Simulation summary

a shorted capacitor of polar (Pca21) Hf0.5Zr0.5O2 (001) between Ti-ended TiN(111) electrodes, 8 cation planes thick, ordered alloy, rock-salt TiN strained to fit the film, abrupt single-domain model, polarization counted from cubic fluorite, polarized from bottom to top, with one added O atom in the bottom electrode, one per 79 Å², neutral cell; r2SCAN+rVV10 (remark: not checked against measurements; an electrode reconstructed; the defect may be spread over several sites; the film became distorted at an interface); E$_{f}$ of the added O vs. O$_{2}$ at 0 K (uncorrected): -4.96 eV; net electrons gained by the bottom electrode's host atoms from the defect (QTAIM): -0.90; Bader electron transfer from the defect to the top electrode atoms: 0.07; Bader charge of the added O: -1.45 e; depth of the added O past the electrode's first metal plane: 1.11 Å
ferroelectric orthorhombic (Pca2_1) Hf$_{0.5}$Zr$_{0.5}$O$_{2}$(001) sandwiched between RuAl(110) electrodes under short-circuit conditions, 8 cation planes thick, ordered alloy, CsCl-type RuAl strained to fit the film, abrupt single-domain model, polarization counted from cubic fluorite, with 1/2 O removed and 1/2 F added for each outermost cation at its top interface, polarized away from the top interface; r2SCAN+rVV10 (remark: the same calculation in HSE06 missed its lab check); electron Schottky barrier height with polarization pointing away from the interface: 1.53 eV; electron injection barrier at the electrode to which the polarization points: 1.69 eV; Φ$_{p}$ (P pointing away from the interface): 3.09 eV; hole barrier Φ$_{h}$ at the interface with positive bound polarization charge: 2.92 eV
non-crystalline SiO$_{2}$ bearing 4.1 surface OH groups per nm², reaction (O)2SiHCl* + H2O → (O)2SiH(OH)* + HCl (co-reactant's ligand exchange; following O-H* + SiHCl3 → O-SiHCl2* + HCl and then O-H* + O-SiHCl2* → (O)2SiHCl* + HCl; the grafted Si is bonded to two O of the surface), slab area 1.45 nm² per cell; r2SCAN+rVV10 (remark: one patch of a glass that a learned potential made); equilibrium length of the product's newly created Si-O bond: 1.62 Å
orthorhombic zirconium disilicide (ZrSi$_{2}$) in No. 63, solute Au atoms, chemical-potential range limited by precipitation of the pure elements or by vacancies forming spontaneously, without other compounds as competing phases; optB86b-vdW on r2SCAN geometries (remark: the same calculation in r2SCAN missed its lab check); activation energy for Zr-vacancy-mediated diffusion at equilibrium under Zr-rich conditions, referenced to the most stable site: 11.94 eV; Q (V_Si mechanism, equilibrium, Zr-rich, from the most stable site): 1.48 eV; Q (V_Zr mechanism, equilibrium, Si-rich, from the most stable site): 6.92 eV; activation energy for Si-vacancy-mediated diffusion at equilibrium under Si-rich conditions, referenced to the most stable site: 2.48 eV
amorphous mixed oxide of indium, gallium and zinc in the atomic proportions 3:1:1, O atom (bonded to 2 In and 1 Ga; 2.79 Å from the defect) at an O vacancy (charge 0; the missing O was bonded to 3 In and 1 Zn; nearest metals In at 1.8 Å, In at 2.1 Å, Zn at 2.4 Å, In at 2.4 Å and Ga at 2.9 Å); r2SCAN (remark: such values missed their lab check; a learned potential made the glass); ¹⁷O quadrupolar coupling constant C_Q: 6.16 MHz; EFG tensor asymmetry: 0.26
non-crystalline GeS$_{2}$, one Cl2 molecule, at one supercell's bottleneck, with a closest Cl–S contact of 3.04 Å and its centre 1.77 Å from the nearest atom of the empty host; transition-state theory on r2SCAN+rVV10 (remark: not checked against measurements; a learned potential made the glass; may hold only below about 10^3 Pa; for the intact gas, which may also react with the glass; the gas reacts beyond the saddle; the barrier is only a lower bound for its path; uncertain by an order of magnitude or more; a real film may be far more permeable); cell-specific log10 permeability (mol/(m s Pa), dilute gas, T = 25 °C): -23.8
Al(C2H5)2Cp adsorbed on Al-terminated Ni2Al3(10-11); detailed balance with unit sticking on optB88-vdW//rev-vdW-DF2 (remark: the same calculation in rev-vdW-DF2 missed its lab check on binding energies; an adsorbate's ring lies on the surface, and has nearly left its metal; some starts fell apart, so it may be short-lived); common logarithm of the desorption rate coefficient k$_{des}$ in s⁻¹ at 200 °C: -3.6; common logarithm of the desorption rate coefficient k$_{des}$ in s⁻¹ at 300 °C: 0.3; common logarithm of the desorption rate coefficient k$_{des}$ in s⁻¹ at 400 °C: 3.0
cubic Sc2O3 in Ia-3, F on O's site, net spin 0 μB at charge +1 and 1 μB at charge 0; HISS (remark: this method missed its lab check); (+1/0) charge transition level above the VBM: 6.03 eV; (+1/0) charge transition level below the CBM: 0.62 eV
bare GaSb(110), etch step (*Sb)2(*SbH)GaBr → the surface without it + GaBr(g) (GaBr leaving; once the site has reacted with 1 HBr), 1.58 nm² cell; r2SCAN+rVV10 (remark: it's only for a move to another site; the saddle may be that of another motion); Ga–Sb separation at the saddle point (shortest of 3 bonds broken in the reaction): 2.92 Å; Ga–Sb separation at the saddle point (longest of 3 bonds broken in the reaction): 5.09 Å; ν$_{imag}$ of the transition state (lower bound): 83 cm⁻¹
bare monoclinic HfO2(-111), N atom (in C8H24N4Ta; bonded to 2 C and Ta, and to Hf of the surface; one of 2 alike) of the adsorbed product of the step Ta(NMe2)5 → Ta(NMe2)4* + NMe2*, coverage 0.76 per nm²; r2SCAN on r2SCAN+rVV10 geometries (remark: the product may have lower forms); Bader atomic charge q(N) in the electronic ground state: -1.31 e; N Bader charge (core-hole state, incl. hole charge): -1.22 e; gain in QTAIM electron population of the adsorbate due to the core hole (exaggerates the charge transfer): 0.21; initial-state N 1s CLS range over like atoms (max − min): 0.18 eV
reactant complex of the gas-phase oxidative addition MoHCp(CO)2 + SiH2Cl2 → MoH2(SiHCl2)Cp(CO)2, spin singlet; PW6B95-D3(BJ)//ωB97X-D3(BJ) (remark: not checked against measurements); enthalpy relative to the separated reactants at 298 K: -77.4 kJ mol⁻¹
reactant complex of the gas-phase reaction Al(CH3CH(CH3)O)(CH3)2 + SiCl(OSiH3)3 → Al(CH3CH(CH3)O)(CH3)Cl + Si(CH3)(OSiH3)3, singlet; second reactant: a molecular model of a chloride; surface modeled: silica; r2SCAN-D4//ωB97X-D3(BJ) (remark: not checked against measurements); enthalpy relative to the separated reactants at 298 K: -93.3 kJ mol⁻¹